Calculated properties

crystal & symmetry & case & theory & remark & result \\
\hline
amorphous In-Zn oxide (In:Zn = 1:2) & - & In atom (neighbours O at 2.05, 2.13, 2.14, 2.17 and 2.26 Å; nearest metal Zn at 3.18 Å; 2.47 Å from the defect) at interstitial H (charge +1; as a hydroxyl; nearest metals In at 2.5 Å, In at 2.5 Å, In at 2.6 Å, In at 2.7 Å and In at 3.5 Å) & r²SCAN ΔSCF & not checked against measurements; a learned potential made the glass; includes a lasting rearrangement of the glass; without the cell's charged background, about 0.2 eV higher per unit of positive charge & In 3d XPS binding energy shift vs. the mean over In atoms in the defect-free film 0.19 eV \\
zinc blende GaAs & - & pair made of As on the Ga site and C on the As site, global-minimum configuration found for each charge state & hybrid DFT (HSE06) & - & P_min (q = +1, E_F at VBM), lowest principal value of the elastic dipole tensor P_ij (P > 0 for expansion) -11.9 eV; intermediate principal value of the elastic dipole tensor (positive = expansive) for charge state +1, Fermi level at the VBM -11.0 eV; most positive principal value of the elastic dipole tensor for charge state +1, Fermi level pinned at the VBM (positive for an expansive defect) -11.0 eV \\
wurtzite GaN & P63mc & interstitial N next to interstitial N, charge +1, C1 symmetry, atom: one of the defect's two N, with 2 N and 1 Ga as neighbours & DFT (r2SCAN) & - & maximum eigenvalue of the atom's 3×3 on-site Hessian block (all other atoms frozen) 56.3 eV/Å²; on-site force constant along the intermediate principal axis (all other atoms fixed) 38.2 eV/Å²; smallest eigenvalue of the on-site force-constant matrix with all other atoms held fixed 5.75 eV/Å² \\
5 Mo(C6H6)2 + 3 SiCl4 + 6 H2 → Mo5Si3 + 10 C6H6 + 12 HCl (Mo5Si3 solid, all other species gaseous) & - & - & optB88-vdW//rev-vdW-DF2 & this method missed its lab check, putting depositions too far uphill & ΔE_elec of reaction -1.10 eV; free energy of reaction, ΔG_r, at 200 °C and a partial pressure of 1 bar for each gas -7.30 eV; free energy of reaction, ΔG_r, at 300 °C and a partial pressure of 1 bar for each gas -8.60 eV; free energy of reaction, ΔG_r, at 400 °C and a partial pressure of 1 bar for each gas -9.88 eV \\
reaction (CH3)2NNH2* → N(CH3)2* + NH2* on Rh(111) precovered with 1.9 (MeCp) per nm² & - & slab cell with a surface area of 1.57 nm² & harmonic transition-state theory on RPBE//rev-vdW-DF2 & may be too fast, as any rise to the separated fragments isn't counted; the reactant is unbound in this method, so this means little & decadic logarithm of the forward rate coefficient in s⁻¹ at 200 °C 7.6; decadic logarithm of the forward rate coefficient in s⁻¹ at 300 °C 8.5; decadic logarithm of the forward rate coefficient in s⁻¹ at 400 °C 9.1 \\
ferroelectric orthorhombic HfO2 & - & pair made of Mg on the Hf site and Sc on the Hf site, charge 0, spin 1/2, about C1 symmetry, nucleus: Hf with 7 O at 2.03 to 2.26 Å, 4.61 Å from the atom with the most spin & DD-PBE0 on HSE06 geometries & a lower, rearranged state exists; the electron may be partly the host's own & spin density integrated over the atom's Voronoi cell 0.002 electrons \\
gas-phase dissociative ionization e⁻ + SbH2(NEt2) → SbH2 + NEt2⁺ (rearranged) + 2 e⁻ & - & - & r²SCAN-D4//ωB97X-D3(BJ) & not checked against measurements & thermochemical threshold at 0 K 6.99 eV \\
4H-SiC & P63mc & As on Si's site next to Cl on C's site, 4H polytype, charge +2, Cs symmetry, atom: the defect's Cl, with 3 Si and 1 As as neighbours & HSE06 at r²SCAN's lattice & - & highest single-atom vibrational wavenumber with all other atoms frozen 303 cm⁻¹ \\
α-cristobalite SiO2(101) with 4.9 single silanols per nm² & - & reaction O-Ta(NMe2)4* → O-TaH(NMe2)3* + MeN=CH2 (β-hydride elimination; following O-H* + Ta(NMe2)5 → O-Ta(NMe2)4* + HNMe2; the grafted Ta is bonded to one O of the surface), 1.63 nm² cell & r²SCAN+rVV10 & the saddle may be that of another motion & zero-point-energy contribution to the activation barrier -0.14 eV \\
substrate-free Hf0.5Zr0.5O2 film with a thickness of 6 cation layers, cut parallel to the (001) plane of the polar Pca21 crystal & - & polar axis ∥ c, alternating Hf/Zr planes, 3 H2O added per face per 26 Å², +/− faces from as-cut P & one-shot HSE06 on r²SCAN+rVV10 orbitals and geometries & not checked against measurements; the film left that phase as it relaxed, and what it became depends on the search; some molecules are loosely bound and turn easily; sensitive to the arrangement of H; the k-mesh can miss a band edge & ionization energy (IE) at the face with negative polarization charge 5.81 eV; electron affinity χ of the positively poled surface 1.61 eV; P− surface electron affinity 0.75 eV; calculated band gap (counting any surface states) 5.1 eV \\
excess Fe atom in non-crystalline Si3N4 & - & charge state +1, averaged over the lowest-energy site in each cell & DFT (r2SCAN) & this method missed its lab check; a learned potential made the glass; the guest binds to a flaw of the glass in some cells & minimum interatomic distance to Fe 2.00 Å \\
amorphous InGaZnO4 of low density (4.75 g/cm³) & - & In atom (with a share of the trapped electrons; neighbours O at 2.07, 2.30 and 2.31 Å; nearest metal In at 2.80 Å; 1.41 Å from the defect) at an O vacancy with one H 3.0 Å away (charge -1; as H on metal; the missing O was bonded to 2 In and 1 Zn; the metals nearest to the vacant site are In at 1.4 Å, In at 2.4 Å, Zn at 2.6 Å, Ga at 3.1 Å and In at 3.7 Å) & LAK on r²SCAN geometries & such values missed their lab check, which had only other elements; a learned potential made the glass; metals trap two of the electrons, and in HSE06 such forms are almost never as stable as charge +1 & indium-115 quadrupolar coupling C_Q -408 MHz; electric field gradient asymmetry parameter 0.17 \\
atomic Cl adsorbed on Al/Ir-terminated IrAl(110) precovered with 3.9 I per nm² & - & 1.02 nm² cell & RPBE//rev-vdW-DF2 & the same calculation in rev-vdW-DF2 missed its lab check on clean surfaces & E_ads (negative if bound) -2.30 eV; ΔΔE_ads vs. clean surface (positive = weaker binding) 0.48 eV \\
formation of SiH2Br* and Br* from adsorbed SiH2Br2 on (010)-oriented ScSi with Sc/Si surface termination (Miller indices for c < a < b) & - & - & rev-vdW-DF2 & not checked against measurements; an adsorbate has partly split; a bond is so stretched that an adsorbate may be little more than its pieces & reaction energy with each species adsorbed separately -0.73 eV \\
reaction Mo((CH3)3CN)2Cl2* + Zn* → Mo((CH3)3CN)2Cl* + ZnCl* on Mo(110) precovered with 14.3 Zn per nm² & - & slab cell with a surface area of 1.75 nm² & RPBE//rev-vdW-DF2 & the clean surface was searched harder than the layer & change in transition-state energy from the clean surface, with both energies relative to the gas 3.47 eV \\
α-Al2O3 & R-3c & Ir on Al's site, charge +1, spin 1/2, about C3 symmetry, nucleus: Al with 6 O at 1.81 to 2.07 Å, 2.72 Å from the atom with the most spin & hybrid DFT (HSE06) & the isotropic part lacks core polarization & smallest-magnitude principal value of the ²⁷Al hyperfine tensor 3.76 MHz; intermediate-magnitude principal component of A(²⁷Al) 3.76 MHz; largest-magnitude principal value of the ²⁷Al hyperfine tensor 7.13 MHz \\